Simulation summary

Y2InSn (space group Amm2) | r2SCAN | mean Bader charge on yttrium atoms: 1.55 e | mean Bader charge on indium atoms: -1.42 e | mean Bader charge on tin atoms: -1.68 e
MgCsSbCl₆ (space group P312, no. 149) | r2SCAN | Eg (r2SCAN, no SOC): 3.81 eV
AcRhPbO (space group P4/nmm) | r2SCAN | ΔEf: -1.78 eV/atom
Cs₂TeO₂F₄ (space group C2/m, no. 12) | HSE06 | calculated smallest direct band-gap energy Eg,dir: 5.16 eV | calculated Eg (with SOC): 5.16 eV | calculated minimum vertical band gap in the presence of SOC: 5.16 eV
LaNi2GaSi (space group P4/nmm) | r2SCAN | La-5d N(EF) per eV per La atom: 0.86 | La-4f N(EF) per eV per La atom: 0.089 | Ni-3d N(EF) per eV per Ni atom: 0.70 | Ga-4s N(EF) per eV per Ga atom: 0.031 | Ga-4p N(EF) per eV per Ga atom: 0.61 | Si-3p N(EF) per eV per Si atom: 0.57
C₁₄H₁₆O₅ (space group P-1, no. 2) | r²SCAN+rVV10 | hole effective mass at 6 degrees from the crystallographic a direction: 14 m₀ | hole effective mass at 6° from the normal to the ab plane: 26 m₀
Sr-Pd-Au compound SrPdAu (space group Imma, no. 74) | r2SCAN | small-sphere absorption in water over the 400–700 nm range: 23 μm²/μm³ | small-sphere absorption in water over the 700–1350 nm range: 5.1 μm²/μm³
LiLaHf2N4 (space group Cmcm) | r²SCAN shifted to the HSE06 gap | static refractive index n(0): 2.86 | high-frequency dielectric constant ε∞: 8.17 | n(589 nm): 3.28 | long-wavelength birefringence: 0.213 | birefringence value (Δn) at λ = 589 nm: 0.810 | photon energy at which the direct absorption coefficient reaches 1 μm⁻¹: 1.65 eV